MgAu4Sn [F-43m] was studied in OFR2, where its volume equals 19 Å³ per atom.
SrGa2O4 (strontium gallate) [Fd-3m, No. 227] was studied in GGA-PBEsol, where its mean electronic relative permittivity equals 4.169, its long-wavelength refractive index (mean over directions) equals 2.042 and its birefringence (extraordinary less ordinary index) equals 0.000.
Within GGA-PBEsol, LaAg2Al2 [I4/mmm] (at 1.5 GPa) is found to have a volume of 21 Å³ per atom.
Mo4 N2 P1 Sn1 [P-6m2, No. 187] (on the lattice of Ti4SnPN2) was studied in r²SCAN, where its calculated band gap equals 0.0 eV.
Within GGA-PBEsol, Ir1 Mn1 Ni1 V1 [Pmmm, No. 47] (remark: doubtful; without LO-TO splitting) is found to have a top optical phonon of 267 cm⁻¹.
Within LDA, ordered CdS0.5Se0.5 [P-4m2, No. 115] is found to have a volume of 25 Å³ per atom.
Within r2SCAN+D3(BJ)-ATM, Cu1 Nb1 O3 [C2/m, No. 12] is found to have a lowest optical phonon at the zone centre (negative if imaginary) of 38.89 cm⁻¹.
Ag1 Ga2 Ti1 [P4/mmm, No. 123] (on the lattice of ZrAgGa2) was studied in r²SCAN, where its calculated band gap equals 0.0 eV.